With PBE0-D3(BJ)/SMD//B3LYP-D4, we obtain for the aqueous cleavage of the Ge-Ge bond of Ge(OGeH3)(GeH3)2-GeH3 (a cluster model of germanium under its native oxide) by water (associative reaction in pure water with 3 more waters included explicitly) (remark: this method missed its lab check; the change with temperature is unreliable; ωB97M-V's barriers for Ge and SiGe are far above those from measured etch rates) a per-bond log10 TST rate (rate in s⁻¹) in water alone at T = 80 °C of -9.2 and a per-bond log10 TST rate (rate in s⁻¹) in water alone at T = 160 °C of -6.8.

Calculations on Si–N bond rupture upon H₃PO₄ attack on the silicon nitride model compound Si(OH)₃-NHSi(NH₂)₃ in aqueous media (extra explicit waters: 3, etchant: 1 M, mechanism: associative) with r2SCAN-D4/SMD//B3LYP-D4 (remark: this method missed its lab check; the change with temperature is unreliable; ωB97M-V's Si-N barriers are far below those from measured etch rates) yield a decadic logarithm of the Eyring–Polanyi rate per bond in s⁻¹ at 80 °C with etchant at 1 mol dm⁻³ of 4.2 and a decadic logarithm of the Eyring–Polanyi rate per bond in s⁻¹ at 160 °C with etchant at 1 mol dm⁻³ of 5.9.

With LC-ωPBE-D3(BJ)/SMD//B3LYP-D4, we obtain for the aqueous-phase reaction of HF₂⁻ with the hydrogen-terminated Si9 cluster of Si(100) that cleaves the SiH-Si bond under the surface dimer (extra explicit waters: 3, etchant: 1 M, mechanism: associative) (remark: this method missed its lab check; the change with temperature is unreliable) a decadic logarithm of the Eyring–Polanyi rate per bond in s⁻¹ at 80 °C with etchant at 1 mol dm⁻³ of -6.9.

With LC-ωPBE-D3(BJ)/SMD//B3LYP-D4, we obtain for the aqueous oxidation of the Si-H bond of Si(SiH3)2(OH)-H (a cluster model of silicon) by H2O2 (3 further explicit waters, etchant at 1 mol/L, multistep oxidation) (remark: this method missed its lab check; the change with temperature is unreliable) a decadic logarithm of the Eyring–Polanyi rate per bond in s⁻¹ at 80 °C with etchant at 1 mol dm⁻³ of -10.4.

Calculations on the aqueous cleavage of the Si-N bond of Si(OH)3-NHSi(NH2)3 (a cluster model of silicon nitride) by water (helped by H3PO4) (3 further explicit waters, etchant at 1 mol/L, associative path) with ωB97M-V/C-PCM//B3LYP-D4 (remark: this method missed its lab check; the change with temperature is unreliable; ωB97M-V's Si-N barriers are far below those from measured etch rates) yield a decadic logarithm of the Eyring–Polanyi rate per bond in s⁻¹ at 80 °C with etchant at 1 mol dm⁻³ of 2.7 and a decadic logarithm of the Eyring–Polanyi rate per bond in s⁻¹ at 160 °C with etchant at 1 mol dm⁻³ of 3.5.

Calculations on aqueous HF₂⁻ cleaving the Si-Si bond of Si(OH)₃-SiH₂PH₂ (phosphorus-doped Si, cluster model) (extra explicit waters: 3, etchant: 1 M, mechanism: associative) with DLPNO-CCSD(T)/CBS//B3LYP-D4 plus ωB97M-V/SMD solvation (remark: this method missed its lab check; the change with temperature is unreliable) yield a decadic logarithm of the Eyring–Polanyi rate per bond in s⁻¹ at 80 °C with etchant at 1 mol dm⁻³ of 2.3.

With r2SCAN-D4/SMD//B3LYP-D4, we obtain for the aqueous cleavage of the Ge-Ge bond of Ge(OH)-Ge at a corner of a ten-atom cage cut from germanium and capped with H, as on a (111) face (a cluster model of germanium) by F⁻ (extra explicit H2O: 3, etchant: 1 mol/L, pathway: direct, no adduct) (remark: this method missed its lab check; the change with temperature is unreliable; ωB97M-V's barriers for Ge and SiGe are far above those from measured etch rates) a decadic logarithm of the Eyring–Polanyi rate per bond in s⁻¹ at 80 °C with etchant at 1 mol dm⁻³ of -6.8.

Calculations on low-k OSG Si-O scission by F⁻(aq) with NH₄⁺(aq) (cluster model Si(CH₃)₂(OH)-OSi(OH)₃) (with 3 extra water molecules treated explicitly, 1 mol L⁻¹ preassembled etchant, via an associative pathway) with PBE0-D3(BJ)/SMD//B3LYP-D4 (remark: this method missed its lab check; the change with temperature is unreliable) yield a base-10 logarithm of the per-bond Eyring rate in s⁻¹ at 80 °C and a pre-associated etchant concentration of 1 mol L⁻¹ of 0.4.

Calculations on the aqueous cleavage of the Si-C bond of Si(OH)2-CH2 in the ring Si(OH)2CH2(SiH2CH2) (a cluster model of SiC or SiCO) by HF2⁻ (3 further explicit waters, etchant at 1 mol/L, associative path) with ωB97M-V/C-PCM//B3LYP-D4 (remark: this method missed its lab check; the change with temperature is unreliable) yield a decadic logarithm of the Eyring–Polanyi rate per bond in s⁻¹ at 80 °C with etchant at 1 mol dm⁻³ of -0.1.

Calculations on Hf–O bond cleavage by HCl in the hafnium silicate cluster model Hf(OSiH₃)₂(OH)-OSiH₃ in aqueous solution (1 M pre-complexed etchant, +3 explicit H2O, new metal-ligand bond forms first) with r2SCAN-D4/SMD//B3LYP-D4 (remark: this method missed its lab check; the change with temperature is unreliable; the metal has fewer neighbors than in many solids, so may react far more easily than its film; the metal may hold too few waters; ωB97M-V's barriers on metals are below measured ones; forms with a further bridge, which can be much lower, were left out) yield a base-10 logarithm of the per-bond Eyring rate in s⁻¹ at 80 °C and a pre-associated etchant concentration of 1 mol L⁻¹ of 2.1.

With r2SCAN-D4/SMD//B3LYP-D4, we obtain for the aqueous cleavage of the Si-Si bond of SiH(OH)-SiH2 in the ring SiH(OH)(SiH2)5 (a cluster model of amorphous silicon) by HF (3 further explicit waters, etchant at 1 mol/L, associative path) (remark: this method missed its lab check; the change with temperature is unreliable) a decadic logarithm of the Eyring–Polanyi rate per bond in s⁻¹ at 80 °C with etchant at 1 mol dm⁻³ of -0.2.

Calculations on Si-Si scission by HF(aq) (Si model cluster: Si(SiH₃)(OH)₂-SiH₃) (extra explicit waters: 4, etchant: 1 M, mechanism: associative) with r2SCAN-D4/SMD//B3LYP-D4 (remark: this method missed its lab check; the change with temperature is unreliable) yield a decadic logarithm of the Eyring–Polanyi rate per bond in s⁻¹ at 80 °C with etchant at 1 mol dm⁻³ of 1.4.

Calculations on the aqueous cleavage of the Ti-N bond of Ti(OH)3-NHTi(OH)3 (a cluster model of the oxidised surface of a nitride of Ti) by HBr (3 further explicit waters, etchant at 1 mol/L, its parts already together, a path on which the metal first binds the new group) with r2SCAN-D4/SMD//B3LYP-D4 (remark: this method missed its lab check; the change with temperature is unreliable; rough, as its top isn't a saddle; the metal has fewer neighbors than in many solids, so may react far more easily than its film; the metal may hold too few waters; ωB97M-V's barriers on metals are below measured ones; forms with a further bridge, which can be much lower, were left out) yield a base-10 logarithm of the per-bond Eyring rate in s⁻¹ at 80 °C and a pre-associated etchant concentration of 1 mol L⁻¹ of 8.7.

Calculations on SiF₃-SiH₃ + HF + H₃O⁺ (aqueous Si–Si cleavage, Si cluster model) (with 3 extra water molecules treated explicitly, 1 mol L⁻¹ preassembled etchant, via an associative pathway) with PBE0-D3(BJ)/SMD//B3LYP-D4 (remark: this method missed its lab check; the change with temperature is unreliable) yield a base-10 logarithm of the per-bond Eyring rate in s⁻¹ at 80 °C and a pre-associated etchant concentration of 1 mol L⁻¹ of -9.7.

Calculations on the aqueous cleavage of the Si-N bond of Si(NHSiH3)2(OH)-NHSiH3 (a cluster model of silicon nitride) by acetic acid (3 further explicit waters, etchant at 1 mol/L, associative path) with LC-ωPBE-D3(BJ)/SMD//B3LYP-D4 (remark: this method missed its lab check; the change with temperature is unreliable; ωB97M-V's Si-N barriers are far below those from measured etch rates) yield a decadic logarithm of the Eyring–Polanyi rate per bond in s⁻¹ at 80 °C with etchant at 1 mol dm⁻³ of 2.8.

With r2SCAN-D4/SMD//B3LYP-D4, we obtain for the aqueous cleavage of the Si-Si bond of Si(SiH3)(OH)2-SiH3 (a cluster model of silicon) by F⁻ (2 further explicit waters, etchant at 1 mol/L, associative path) (remark: this method missed its lab check; the change with temperature is unreliable) a decadic logarithm of the Eyring–Polanyi rate per bond in s⁻¹ at 80 °C with etchant at 1 mol dm⁻³ of 7.3.

Calculations on the reaction in which Cl₂ oxidizes the Si-Si bond of the silicon model cluster Si(SiH₃)(OH)₂-SiH₃ in water (microsolvated by 3 additional waters, 1 mol/L etchant, concerted oxidation) with ωB97M-V/C-PCM//B3LYP-D4 (remark: this method missed its lab check; the change with temperature is unreliable) yield a decadic logarithm of the Eyring–Polanyi rate per bond in s⁻¹ at 80 °C with etchant at 1 mol dm⁻³ of 0.6.

Calculations on OH⁻ attack on the Si-C bond of SiH-CH₂ at one corner of cage Si₄(CH₂)₆, the remaining corners capped with H, in water (cluster model of SiC) (extra explicit H2O: 3, etchant: 1 mol/L, pathway: direct, no adduct) with PBE0-D3(BJ)/SMD//B3LYP-D4 (remark: this method missed its lab check; the change with temperature is unreliable) yield a decadic logarithm of the Eyring–Polanyi rate per bond in s⁻¹ at 80 °C with etchant at 1 mol dm⁻³ of -9.2.

Calculations on the aqueous oxidation of the In-As bond of In(OH)2(H2O)-AsH2 (a cluster model of InAs) by H2O2 (1 further explicit water, etchant at 1 mol/L, multistep oxidation) with r2SCAN-D4/SMD//B3LYP-D4 (remark: this method missed its lab check; the change with temperature is unreliable; the metal has fewer neighbors than in many solids, so may react far more easily than its film; the metal may hold too few waters; ωB97M-V's barriers on metals are below measured ones) yield a decadic logarithm of the Eyring–Polanyi rate per bond in s⁻¹ at 80 °C with etchant at 1 mol dm⁻³ of 2.5.

With r2SCAN-D4/SMD//B3LYP-D4, we obtain for the aqueous cleavage of the Si-C bond of SiF3-C6H5 (a cluster model of a low-k film, as made or after a plasma) by water (3 further explicit waters, in pure water, associative path) (remark: this method missed its lab check; the change with temperature is unreliable) a per-bond log10 TST rate (rate in s⁻¹) in water alone at T = 80 °C of -3.1 and a per-bond log10 TST rate (rate in s⁻¹) in water alone at T = 160 °C of -1.7.

Calculations on the aqueous cleavage of the Si-Ge bond of Si(OH)-Ge at a corner of a ten-atom cage cut from silicon and capped with H, as on a (111) face, with Si elsewhere (a cluster model of SiGe) by HF (extra explicit waters: 3, etchant: 1 M, mechanism: associative) with PBE0-D3(BJ)/SMD//B3LYP-D4 (remark: this method missed its lab check; the change with temperature is unreliable; rough, as its top isn't a saddle; ωB97M-V's barriers for Ge and SiGe are far above those from measured etch rates) yield a decadic logarithm of the Eyring–Polanyi rate per bond in s⁻¹ at 80 °C with etchant at 1 mol dm⁻³ of 1.0.

With r2SCAN-D4/SMD//B3LYP-D4, we obtain for the aqueous cleavage of the Ti-O bond of Ti(OH)3-OTi(OH)3 (a cluster model of TiO2) by water (helped by NH3) (3 further explicit waters, etchant at 1 mol/L, hydrolysis) (remark: this method missed its lab check; the change with temperature is unreliable; B3LYP-D4 and ωB97M-V disagree, so the saddle may be misplaced; the metal has fewer neighbors than in many solids, so may react far more easily than its film; the metal may hold too few waters; ωB97M-V's barriers on metals are below measured ones; forms with a further bridge, which can be much lower, were left out) a decadic logarithm of the Eyring–Polanyi rate per bond in s⁻¹ at 80 °C with etchant at 1 mol dm⁻³ of 7.8.

Calculations on In(OH)₂(H₂O)–PH₂ + H2O (aqueous In–P cleavage, InP cluster model) (no added explicit waters, c(etchant) = 1 mol dm⁻³, via hydrolysis) with ωB97M-V/C-PCM//B3LYP-D4 (remark: this method missed its lab check; the change with temperature is unreliable; the metal has fewer neighbors than in many solids, so may react far more easily than its film; the metal may hold too few waters; ωB97M-V's barriers on metals are below measured ones) yield a per-bond log10 TST rate (rate in s⁻¹) in water alone at T = 80 °C of -3.6 and a per-bond log10 TST rate (rate in s⁻¹) in water alone at T = 160 °C of -1.5.

Calculations on the aqueous cleavage of the Si-C bond of SiF3-CH2CH2SiH3 (a cluster model of SiC or SiCO) by F⁻ (3 further explicit waters, etchant at 1 mol/L, associative path) with LC-ωPBE-D3(BJ)/SMD//B3LYP-D4 (remark: this method missed its lab check; the change with temperature is unreliable) yield a decadic logarithm of the Eyring–Polanyi rate per bond in s⁻¹ at 80 °C with etchant at 1 mol dm⁻³ of -7.7.

Calculations on NH₃-assisted hydrolysis of the Si–O bond of Si(OH)₂–O in the cyclic cluster Si(OH)₂O(SiH₂O)₄ modelling SiO₂, in aqueous solution (extra explicit waters: 3, etchant: 1 M, mechanism: associative) with r2SCAN-D4/SMD//B3LYP-D4 (remark: this method missed its lab check; the change with temperature is unreliable) yield a decadic logarithm of the Eyring–Polanyi rate per bond in s⁻¹ at 80 °C with etchant at 1 mol dm⁻³ of 3.8.

With ωB97M-V/C-PCM//B3LYP-D4, we obtain for Si–Ge bond cleavage in Si(GeH₃)(OH)F-GeH₃ (a cluster model of SiGe) by HF₂⁻ in aqueous solution (extra explicit waters: 3, etchant: 1 M, mechanism: associative) (remark: this method missed its lab check; the change with temperature is unreliable; the vibrations don't confirm a saddle; ωB97M-V's barriers for Ge and SiGe are far above those from measured etch rates) a decadic logarithm of the Eyring–Polanyi rate per bond in s⁻¹ at 80 °C with etchant at 1 mol dm⁻³ of 6.0.

Calculations on SiH₂(OH)-SiH₃ + HF + H₃O⁺ (aqueous Si–Si cleavage, Si cluster model) (with 3 extra water molecules treated explicitly, 1 mol L⁻¹ preassembled etchant, via an associative pathway) with DLPNO-CCSD(T)/CBS//B3LYP-D4 plus ωB97M-V/SMD solvation (remark: this method missed its lab check; the change with temperature is unreliable) yield a base-10 logarithm of the per-bond Eyring rate in s⁻¹ at 80 °C and a pre-associated etchant concentration of 1 mol L⁻¹ of -5.6.

Calculations on the aqueous cleavage of the Ti-O bond of Ti(OH)2F-OTi(OH)3 (a cluster model of TiO2) by HCl (3 further explicit waters, etchant at 1 mol/L, its parts already together, a path on which the metal first binds the new group) with LC-ωPBE-D3(BJ)/SMD//B3LYP-D4 (remark: this method missed its lab check; the change with temperature is unreliable; a lower path may exist; the metal has fewer neighbors than in many solids, so may react far more easily than its film; the metal may hold too few waters; ωB97M-V's barriers on metals are below measured ones; forms with a further bridge, which can be much lower, were left out) yield a base-10 logarithm of the per-bond Eyring rate in s⁻¹ at 80 °C and a pre-associated etchant concentration of 1 mol L⁻¹ of 5.9.

Calculations on the aqueous cleavage of the Ge-Si bond of GeH2-Si on an edge of a ten-atom cage cut from silicon and capped with H, as on a (100) face, with Si elsewhere (a cluster model of SiGe) by water (3 additional explicit water molecules, pure water, direct pathway without an adduct) with ωB97M-V/C-PCM//B3LYP-D4 (remark: this method missed its lab check; the change with temperature is unreliable; rough, as its top isn't a saddle; ωB97M-V's barriers for Ge and SiGe are far above those from measured etch rates) yield a per-bond log10 TST rate (rate in s⁻¹) in water alone at T = 80 °C of -16.5 and a per-bond log10 TST rate (rate in s⁻¹) in water alone at T = 160 °C of -12.5.

With r2SCAN-D4/SMD//B3LYP-D4, we obtain for the oxidative attack of H₂O₂ on the Ge–Si bond of the GeH₂F–SiH₃ cluster model of SiGe in water (3 additional explicit water molecules, 1 M etchant, stepwise oxidation) (remark: this method missed its lab check; the change with temperature is unreliable; another saddle is lower in this method; ωB97M-V's barriers for Ge and SiGe are far above those from measured etch rates) a decadic logarithm of the Eyring–Polanyi rate per bond in s⁻¹ at 80 °C with etchant at 1 mol dm⁻³ of 0.2.

Calculations on the oxidative reaction of CH3C(O)OOH with the Si–Si linkage of the silicon model cluster Si(OH)₃–Si(SiH₃)₃ in aqueous medium (3 additional explicit water molecules, 1 M etchant, stepwise oxidation) with ωB97M-V/C-PCM//B3LYP-D4 (remark: this method missed its lab check; the change with temperature is unreliable) yield a decadic logarithm of the Eyring–Polanyi rate per bond in s⁻¹ at 80 °C with etchant at 1 mol dm⁻³ of -0.7.

With ωB97M-V/C-PCM//B3LYP-D4, we obtain for the Si–Cl bond-breaking reaction of Si(SiH₃)₃–Cl, a cluster model for Si following halogen-based etching, with HF₂⁻(aq) (1 explicit waters beyond the reactants, c(etchant) = 1 mol/L, associative) (remark: this method missed its lab check; the change with temperature is unreliable; with so few waters the barrier may be far off) a decadic logarithm of the Eyring–Polanyi rate per bond in s⁻¹ at 80 °C with etchant at 1 mol dm⁻³ of 9.0.